Calculated properties

| Crystal | Symmetry | Method | Surface energy [J/m²] |
|---|---|---|---|
| (11-20) ordered Mg0.125Zn0.875O surface | P3m1, no. 156 | r2SCAN meta-GGA | 1.21 |